Computed values

Within PBEsol, Ca-substituted rutile TiO2 with interstitial hydrogen (16-f.u. supercell, 1 Ca_Ti, 2 H_i) (minimum-energy configuration among those tried, relaxed to σ = 0, SG P1, ideal rutile axes a ≤ b, one domain, 0 K, constant strain) (remark: the same calculation in r2SCAN+rVV10 missed its lab check; the rutile cell can't hold a distortion that may lower it; undoped rutile TiO2 comes out much too soft) is found to have an average static permittivity ⟨εs⟩ of 142, an a-axis static dielectric constant of 120, a static εr along b of 110 and a static permittivity εc of 197.